Calculated properties

Q: What does r2SCAN meta-GGA give for tetragonal Cd₄TeSeS₂ (I-4) (temperature: 300)?
A: The phonon thermal conductivity along the c axis at room temperature from r2SCAN Boltzmann transport calculations is 4.80 W/(m K).

Task: estimate the r2SCAN meta-GGA result for the (210) surface of LiSrBi (Pnma).
Answer: E_surf 0.58 J/m2

Measurements on BaTe (Fm-3m) find a density of 5.13 g/cm³ (298 K).
Q: What does HSE06 hybrid DFT give for rock-salt barium telluride?
A: The calculated direct gap Eg^dir is 2.74 eV, the density ρ is 5.03 g/cc and the energy relative to competing phases is -298 meV/atom.

Task: estimate the HSE06 hybrid DFT result for orthorhombic GaNb₃O₉ (Pmc2₁).
Answer: calculated E_gap 4.05 eV

Q: What does r2SCAN meta-GGA give for Mg6Pd (Cmcm)?
A: The average volume per atom is 20.6 A^3/atom.

Task: estimate the r2SCAN meta-GGA result for the (11-23) surface of Ta2Fe3Ge (P63/mmc).
Answer: E_surf 2.76 J/m2

Task: estimate the PBEsol, for the best-conducting or the mean polarisation result for cubic HfPdCuIn (F-43m) (wavelength: 555, thickness: 200) (remark: above a zero of ε1 at 0.69 eV that is too damped to count).
Answer: lowest plasmon energy for the most conductive or the average polarisation 12.92 eV

Q: What does r2SCAN meta-GGA give for monoclinic NbVO₅ (Cc)?
A: The optical permittivity ε_opt is 4.76, the min. optical phonon freq. (Γ point) is 67 cm⁻¹, the wavenumber of the highest vibrational mode at the Brillouin zone center with TO–LO splitting is 1012 cm⁻¹ and the mean polar phonon frequency is 213 cm⁻¹.

Task: estimate the r2SCAN meta-GGA result for tetragonal Mg₄TeSe₂S (P-4m2).
Answer: maximum directional lattice thermal conductivity at room temperature from the Boltzmann transport equation with r2SCAN 12.36 W/(m K) and lattice thermal conductivity enhancement on isotopic purification at room temperature (r2SCAN) 5.9 %

Q: What does HSEsol give for Na3AlAs2 (Ibam)?
A: The average volume per atom is 23.9 A^3/atom.

Task: estimate the strained cells' levels (r²SCAN, without spin-orbit coupling) result for tetragonal Ag₂BeSiTe₄ (I-4).
Answer: electron deformation potential 3.4 eV

Q: What does Boltzmann equation in r²SCAN+rVV10 give for orthorhombic CsTmHgS₃ (Cmcm)?
A: The ratio of coherence conductivity κc to total lattice thermal conductivity κL at room temperature (BTE with the r2SCAN functional) is 8.12 %, the ratio of κL in the most conductive direction to that in the least conductive at room temperature (Boltzmann transport, r²SCAN) is 3.44, the lattice thermal conductivity along the least conductive direction at room temperature (BTE, r2SCAN) is 0.59 W/(m K), the average phonon broadening relative to mode frequency at room temperature from the BTE with the r2SCAN functional is 3.08 % and the r²SCAN+rVV10 κl,avg at room temperature is 1.31 W/(m K).

Q: What does DFT (PBEsol) give for the (331) cubic ZrCu₄Ag surface (F-43m)?
A: The E_surf is 2.01 J/m2.

Task: estimate the r²SCAN+rVV10 result for the (110) chalcopyrite zinc tin phosphide surface (I-42d).
Answer: E_surf 0.96 J/m2

Task: estimate the r2SCAN meta-GGA result for Hf5Zr2N2 (C2/m).
Answer: modulus of elasticity in shear 60 GPa and Young's modulus of elasticity 159 GPa

Task: estimate the r²SCAN+rVV10, for the best-conducting or the mean polarisation result for Ti2NbBi (P4/mmm) (remark: above a zero of ε1 at 0.58 eV that is too damped to count).
Answer: lowest plasmon energy for the most conductive or the average polarisation 17.68 eV

Q: What does r²SCAN+rVV10 give for the (20-5) monoclinic GeSb₃Te₆ surface (P2₁/m)?
A: The E_surf is 0.21 J/m2.

Q: What does an optimally tuned hybrid (PBE-based) give for β-lithium phosphate (Pmn2₁)?
A: The calculated lowest direct band gap minus fundamental band gap from the optimally tuned hybrid is 0.13 eV, the tuned short-range Hartree–Fock exchange fraction is 38.3 % and the spread of the Wannier function used for tuning is 1.80 Å².

Q: What does time-dependent r²SCAN give for Sr3CdIrO6 (R-3c)?
A: The main EELS peak energy (TDDFT) is 32.4 eV.

Q: What does r2SCAN meta-GGA give for the (100) orthorhombic Ag₈SiS₆ surface?
A: The E_surf is 0.31 J/m2.

Q: What does r2SCAN meta-GGA give for the (21-31) rhombohedral Mg₂CoZn₃ surface (R-3m)?
A: The E_surf is 1.31 J/m2.

Task: estimate the r²SCAN+U result for the (121) olivine lithium manganese arsenate surface.
Answer: E_surf 0.81 J/m2

Task: estimate the r²SCAN+rVV10 result for NiRu3Ga4 (Im-3m).
Answer: density ρ 10.22 g/cc, energy relative to competing phases 13 meV/atom, atomization energy per atom 5.03 eV/atom and density of states at the Fermi level 0.47 per eV per atom

Task: estimate the r2SCAN meta-GGA result for WAlB (Cmcm).
Answer: modulus of elasticity in shear 160 GPa and Young's modulus of elasticity 395 GPa

Task: estimate the HSE06 hybrid DFT result for SrCaTi2Ge2O10 (P21).
Answer: calculated direct gap Eg^dir 4.58 eV

Task: estimate the Boltzmann equation in r²SCAN result for tetragonal Sc₂MoO₆ (P4₂/mnm).
Answer: ratio of coherence conductivity κc to total lattice thermal conductivity κL at room temperature (BTE with the r2SCAN functional) 11.43 %, ratio of κL in the most conductive direction to that in the least conductive at room temperature (Boltzmann transport, r²SCAN) 1.03, lattice thermal conductivity along the least conductive direction at room temperature (BTE, r2SCAN) 7.05 W/(m K), average phonon broadening relative to mode frequency at room temperature from the BTE with the r2SCAN functional 3.86 %, κl,avg (300 K, phonon BTE, r2SCAN) 7.12 W/(m K) and direction-averaged κL (r2SCAN, 300 K, 20 nm grains) 3.97 W/(m K)

Q: What does r²SCAN+rVV10 give for cubic Y₂AuSn (Fm-3m)?
A: The average volume per atom is 24.6 A^3/atom.

Task: estimate the r²SCAN+U result for rhombohedral CoTe₆O₁₃ (R-3).
Answer: calculated E_gap 3.21 eV

Task: estimate the r2SCAN meta-GGA result for the (310) tetragonal Ta₂Co surface (I4/mcm) (NM calculation).
Answer: workfunction 4.30 eV

In the lab, Sb2Te3 (rhombohedral, R-3m) shows a formation enthalpy of -56.5 kJ/mol, or -0.117 eV/atom (298 K).
Task: estimate the r²SCAN+rVV10 result for orthorhombic Sb₂Te₃ (antimony telluride) (Pnma).
Answer: formation energy per atom -0.10 eV/atom

Task: estimate the Boltzmann equation in the hybrid HSE06 result for trigonal InGaTeO₆ (P321) (temperature: 300).
Answer: average lattice thermal conductivity at room temperature (HSE06) 8.7 W/(m K), lowest directional lattice thermal conductivity at room temperature from the Boltzmann transport equation with HSE06 8.58 W/(m K), ratio of maximum to minimum directional lattice thermal conductivity at room temperature from the Boltzmann transport equation with HSE06 1.04, average phonon linewidth-to-frequency ratio at room temperature from the Boltzmann transport equation with HSE06 1.37 % and wave-like tunneling fraction of κL at room temperature from the Boltzmann transport equation with HSE06 5.34 %

Q: What does r2SCAN meta-GGA give for the (311) cubic Ta₂Co₆B surface (Fm-3m)?
A: The workfunction is 4.48 eV.